Calculated properties

When plasma-free (thermal) ALD of Mo on Mo(110) (dosing order: H2Mo(EtCp)2, CH₃CH₂OH) (doses: 10 Pa for 2 s then 100 Pa for 10 s, with 5 s purges) is calculated with a mean-field microkinetic model on rev-vdW-DF2 (worse than guessing on published processes) (remark: this model missed its lab check; the precursor already loosens a ligand as it lands; the model has no sink for the precursor's carbon, so any that stays limits growth; no growth of Mo, with solid MoC favoured; that may be false, as this functional puts deposition too far uphill), the net Mo growth per cycle at 100 °C is 0.00 atoms/nm² and the net Mo growth per cycle at 200 °C is 0.00 atoms/nm².